DFT results

Within r2SCAN, Mg₃AsClI₂ (Pm, monoclinic) (remark: doubtful) is found to have a hole effective mass (harmonic mean over directions) of 0.581 m_e.
Within r²SCAN+D3(BJ), AgGaP₂S₆ (C2, monoclinic) is found to have a hole effective mass (harmonic mean over directions) of 0.850 m_e.
Ca6SnS8 (Fm-3m) was studied in SCAN, where its hole effective mass (harmonic mean over directions) equals 0.579 m_e.
KRb3Ag2Sb2 (Pm) was studied in r²SCAN+D4, where its hole effective mass (harmonic mean over directions) equals 2.116 m_e.
Within PBEsol, Fr2Na3Br2Cl3 (Cm) (remark: doubtful) is found to have a hole effective mass (harmonic mean over directions) of 3.618 m_e.
ordered In₀.₄Sc₀.₆N (C2/m, monoclinic) was studied in r2SCAN (remark: doubtful), where its hole effective mass (harmonic mean over directions) equals 0.529 m_e.
Within r2SCAN, CsRb₂Na₃Sb₂ (R3̄m, rhombohedral) (remark: doubtful) is found to have a hole effective mass (harmonic mean over directions) of 1.154 m_e.
Rb₂AuBr (Fm3̄m, cubic) was studied in PBEsol, where its hole effective mass (harmonic mean over directions) equals 0.907 m_e, its Voigt–Reuss–Hill shear modulus equals 9.77 GPa, its Hill-averaged Young's modulus equals 24.36 GPa, its C11 equals 31.73 GPa and its C12 equals 8.19 GPa.